Computed values

| Crystal | Space group | System | Theory | Result |
|---|---|---|---|---|
| YInS2 | R-3m | - | MACE-MPA-0 (machine-learned potential) | atomic volume 26.4 Å^3/atom |
| TaCu2Al3 | P4/mmm, #123 | keeping the TaCu2Zn3 lattice | r2SCAN meta-GGA | e-ph resistivity at 300 K (I ∥ ab) 17.37 μΩ·cm; phonon-limited electrical resistivity ρc at 300 K 22.15 μΩ·cm; λep 0.438; electronic mean free path at T = 300 K 8.531 nm |